DFT results

half-Heusler MnNiSb (F4̄3m) by PBE → density of states within about 0.2 eV of the Fermi level 0.254 states/eV per atom, mean Fermi velocity 7.873 10⁵ m/s, spin polarisation near the Fermi level 94.41 %, largest spin moment on one atom 3.687 μB; vs measured: ordered moment 3.85 μB (half-Heusler, for Mn, spin moment only, XMCD sum rules)
WRu (P4/mmm) by RPBE → density of states within about 0.2 eV of the Fermi level 1.021 states/eV per atom, mean Fermi velocity 5.769 10⁵ m/s
Al₂CoMn (P4/mmm), ε_biax = +2.4% in the (110) plane by optB88-vdW → density of states within about 0.2 eV of the Fermi level 0.731 states/eV per atom, mean Fermi velocity 2.756 10⁵ m/s, spin polarisation near the Fermi level -67.13 %, largest spin moment on one atom 1.598 μB
Ta4NbC5 (I4/mmm) by PBE → density of states within about 0.2 eV of the Fermi level 0.325 states/eV per atom
MoN₂Ti (P6̄m2), at a pressure of 4 GPa by rSCAN (remark: doubtful: the average over energy may be far from the value at the Fermi level itself, and can even change the other way) → density of states within about 0.2 eV of the Fermi level 0.553 states/eV per atom
Al₆NbW₂ (C222) by WC → density of states within about 0.2 eV of the Fermi level 0.779 states/eV per atom
AlLa₂O₆Ru (P4/mmm) by WC → density of states within about 0.2 eV of the Fermi level 0.358 states/eV per atom, largest spin moment on one atom 0.000 μB
AlBi₂Tl (P4/mmm) by PBE (remark: doubtful: the k-mesh, or the interpolation on it, may be too coarse) → density of states within about 0.2 eV of the Fermi level 0.444 states/eV per atom, mean Fermi velocity 6.560 10⁵ m/s
CNTaZr (P3m1), +1.2% uniaxial strain parallel to [11̄00] by LDA+SOC → density of states within about 0.2 eV of the Fermi level 0.698 states/eV per atom, mean Fermi velocity 2.975 10⁵ m/s
Nb2CIn MAX phase (P63/mmc) by LAK → density of states within about 0.2 eV of the Fermi level 0.430 states/eV per atom
HfNbS₄, atomically thin sheet, biaxial strain ε∥ = -2% by LDA → density of states within about 0.2 eV of the Fermi level 0.330 states/eV per atom, energy relative to the unstrained cell 10.12 meV/atom, mean in-plane stress, positive in tension -2.436 N/m
WPCl (P-6m2) by revPBE → density of states within about 0.2 eV of the Fermi level 0.658 states/eV per atom